Calculated properties

DFT-PBEsol run on Sr2Mn3Bi2O2 (I4/mmm), spins ferromagnetic finished: density of states within about 0.4 eV of the Fermi energy = 0.576 states/eV per atom, electron spin polarization in an energy window around E_F = -8.39 %, maximum atom-resolved spin moment = 3.767 μB
DFT (LDA) run on HfTiZr2O2 (Pm), Pm ordered phase, 62% dissimilar pairs finished: density of states within about 0.4 eV of the Fermi energy = 0.401 states/eV per atom
SCAN run on CrMo2O8 (P-3m1) finished: density of states within about 0.4 eV of the Fermi energy = 0.299 states/eV per atom, electron spin polarization in an energy window around E_F = 98.59 %, maximum atom-resolved spin moment = 2.020 μB
DFT-PBEsol run on La2CoIn8 (P4/mmm) finished: density of states within about 0.4 eV of the Fermi energy = 0.477 states/eV per atom, isotropic shear modulus μ (Hill approximation) = 38.28 GPa, VRH-averaged elastic modulus E = 96.41 GPa, elastic stiffness constant C11 = 118.4 GPa, elastic stiffness constant C12 = 41.50 GPa, elastic stiffness constant C13 = 40.97 GPa
revTPSS run on LaCu7O12 (Im-3) finished: density of states within about 0.4 eV of the Fermi energy = 0.419 states/eV per atom
DFT-PBEsol run on Y3Cu4Ge4 (Immm) finished: density of states within about 0.4 eV of the Fermi energy = 0.241 states/eV per atom, isotropic shear modulus μ (Hill approximation) = 75.51 GPa, VRH-averaged elastic modulus E = 184.5 GPa, polycrystalline Poisson's ratio ν (Hill average) = 0.222, polycrystalline longitudinal sound velocity = 5.418 km s⁻¹, speed of sound (shear waves, polycrystal) = 3.240 km s⁻¹
DFT (LDA) run on Ga7P2Bi4Sb (R3m) finished: density of states within about 0.4 eV of the Fermi energy = 0.112 states/eV per atom
HISS run on FeCo4Pd8 (C2/m), P = 8 GPa finished: density of states within about 0.4 eV of the Fermi energy = 0.295 states/eV per atom, electron spin polarization in an energy window around E_F = -36.93 %, maximum atom-resolved spin moment = 3.481 μB
DFT-HSE06 run on Zr6Co4Si3Ge3 (Amm2) finished: density of states within about 0.4 eV of the Fermi energy = 0.542 states/eV per atom
DFT (LDA) run on MnZn2Al6 (P-62c) finished: density of states within about 0.4 eV of the Fermi energy = 0.473 states/eV per atom, maximum atom-resolved spin moment = 0.000 μB, electron spin polarization in an energy window around E_F = 2.75 %
HSE06+D3(BJ) run on C4H10N2Se4 (P2_1/c) finished: density of states within about 0.4 eV of the Fermi energy = 0.077 states/eV per atom
rev-vdW-DF2 run on AsO2 (Pmna), at 3 GPa finished: density of states within about 0.4 eV of the Fermi energy = 0.039 states/eV per atom
DFT-PBEsol run on Y5ZrZn6 (Immm) finished: density of states within about 0.4 eV of the Fermi energy = 0.882 states/eV per atom
DFT (LDA) run on Ge6SSeTe4 (Cm) finished: density of states within about 0.4 eV of the Fermi energy = 0.173 states/eV per atom
DFT-PBEsol run on Ba6Re2N6O (R-3), -0.8% biaxial strain parallel to (0001) (remark: doubtful) finished: density of states within about 0.4 eV of the Fermi energy = 0.493 states/eV per atom
rev-vdW-DF2 run on Na2ScRuO6 (P4/mmm), P4/mmm ordered phase, 33% dissimilar pairs finished: density of states within about 0.4 eV of the Fermi energy = 0.625 states/eV per atom, electron spin polarization in an energy window around E_F = 12.16 %, maximum atom-resolved spin moment = 0.200 μB
optB88-vdW run on ZrNbSe3Te (Pm) finished: density of states within about 0.4 eV of the Fermi energy = 0.526 states/eV per atom
DFT-r2SCAN run on In2Al4N3As3 (P3m1), cell parameters taken from Ga2Al4N3As3 finished: density of states within about 0.4 eV of the Fermi energy = 0.070 states/eV per atom
DFT-PBEsol run on TiNiSi-type TiPtGe, under biaxial strain of -2.25% in the (001) plane, other dimensions fixed (remark: doubtful: the average over energy may be far from the value at the Fermi level itself, and can even change the other way) finished: density of states within about 0.4 eV of the Fermi energy = 0.418 states/eV per atom
rev-vdW-DF2 run on Pt3HfTeSe7 (P3m1), P = 1 GPa finished: density of states within about 0.4 eV of the Fermi energy = 0.306 states/eV per atom
DFT (LDA) run on In2AlAs3 (Cmcm), cell parameters taken from In2AlSb3 finished: density of states within about 0.4 eV of the Fermi energy = 0.534 states/eV per atom
DFT-PBEsol run on Sr3Ru2O7 (I4/mmm), -2% biaxial strain in the (110) plane finished: density of states within about 0.4 eV of the Fermi energy = 0.441 states/eV per atom, electron spin polarization in an energy window around E_F = -20.00 %, maximum atom-resolved spin moment = 1.057 μB, strain energy per atom = 8.037 meV per atom, ⟨σ_∥⟩ (tension positive) = -5.415 GPa
SCAN run on In5Zn (Pmma), cell parameters taken from Mg5Zn finished: density of states within about 0.4 eV of the Fermi energy = 0.421 states/eV per atom
GFN1-xTB (tight binding) run on TaW3Se8 (Pmm2), +1.6% biaxial strain parallel to (010) finished: density of states within about 0.4 eV of the Fermi energy = 0.439 states/eV per atom